First-principles data

a-InZnO (In:Zn = 5:1), O atom (bonded to 3 In and 1 Zn; 2.86 Å from the defect) at interstitial H (charge -1; as a hydroxyl; nearest metals In at 2.6 Å, In at 2.7 Å, In at 2.8 Å, In at 2.9 Å and In at 2.9 Å) / r2SCAN (remark: not checked against measurements; a learned potential made the glass; it may ionize in a larger cell; metals trap two of the electrons, and in HSE06 such forms are almost never as stable as charge +1; includes a lasting rearrangement of the glass; without the cell's charged background, about 0.2 eV higher per unit of positive charge; with the core hole its sign may differ) / initial-state O 1s binding energy relative to the average for oxygen in the defect-free film: -0.32 eV / initial-state contribution to the O 1s binding energy shift, referenced to the same atom with no defect present: -0.69 eV
amorphous 1:3:6 indium-gallium-zinc oxide, O atom (bonded to 4 Zn; 3.67 Å from the defect) at an O vacancy holding one H (charge +1; as H on metal; the missing O was bonded to 1 Ga and 3 Zn; nearest metals Zn at 1.8 Å, Zn at 1.9 Å, Zn at 2.3 Å, Ga at 2.8 Å and Zn at 3.3 Å) / r2SCAN (remark: not checked against measurements; a learned potential made the glass; without the cell's charged background, about 0.2 eV higher per unit of positive charge; with the core hole its sign may differ) / initial-state O 1s binding energy relative to the average for oxygen in the defect-free film: -0.15 eV / initial-state contribution to the O 1s binding energy shift, referenced to the same atom with no defect present: 0.06 eV
amorphous Ga2O3, O atom (bonded to 3 Ga; 3.10 Å from the defect) at an O vacancy (charge +2; the missing O was bonded to 4 Ga; nearest metals Ga at 1.9 Å, Ga at 2.1 Å, Ga at 2.4 Å, Ga at 2.6 Å and Ga at 3.1 Å) / r2SCAN (remark: not checked against measurements; a learned potential made the glass; without the cell's charged background, about 0.2 eV higher per unit of positive charge; with the core hole its sign may differ) / initial-state O 1s binding energy relative to the average for oxygen in the defect-free film: -0.01 eV / initial-state contribution to the O 1s binding energy shift, referenced to the same atom with no defect present: 0.33 eV
amorphous InGaZnO4, O atom (bonded to 1 In and 2 Ga; 2.58 Å from the defect) at interstitial H (charge +1; as a hydroxyl; nearest metals Ga at 2.4 Å, Ga at 2.7 Å, Zn at 2.7 Å, Ga at 2.8 Å and Ga at 3.2 Å) / r2SCAN (remark: not checked against measurements; a learned potential made the glass; includes a lasting rearrangement of the glass; without the cell's charged background, about 0.2 eV higher per unit of positive charge; with the core hole its sign may differ) / initial-state O 1s binding energy relative to the average for oxygen in the defect-free film: 0.55 eV / initial-state contribution to the O 1s binding energy shift, referenced to the same atom with no defect present: 0.22 eV